Calculated properties

| crystal | symmetry | case | theory | remark | calculated band gap [eV] | lab value |
|---|---|---|---|---|---|---|
| Zn5S3Te2 | C2 | -1.5% uniaxial strain along [010] | r²SCAN | - | 2.07 | - |
| HgCu4 | I4/m | [110] axis strained uniaxially by +2% | HSE | - | 0.00 | - |
| GaAlBSb3 | Imm2 | - | DFT-LDA | - | 0.18 | - |
| MgTaAu2 | Pmmm | on the lattice of MgTaIr2 | GGA-PBEsol | - | 0.00 | - |
| FeRh2In | R-3m | biaxial ε∥ = +1%, (0001) plane | mBEEF | not the ground state | 0.00 | - |
| Ti6Zn4AlCd | C2/m | - | WC | - | 0.00 | - |
| phi-AgIn2 | I4/mcm | - | HSE12 | - | 0.00 | band gap = 0 eV (C16, a metal, no gap) |
| Ca2BeN2 | I4/mmm | - | HSE | - | 2.00 | - |
| In5AlN3P3 | P3m1 | - | HSE | - | 0.00 | - |
| YMoN3 | P2_1/m | - | r2SCANh | - | 2.20 | - |
| 2H-MoTe2 | - | [1-100] axis strained uniaxially by -1% | PBEsol+DMFT | - | 0.81 | unstrained MoTe2 (P63/mmc): band gap = 1.0 eV (single crystal, resistivity versus temperature) |
| VNb3C2N2 | P3m1 | - | HSE | - | 0.00 | - |